First-principles data

crystal, space group, system, theory, surface energy γ [J m⁻²]
SrSm2Se4, "I-42d, No. 122", (100) surface plane, r2SCAN+rVV10, 0.80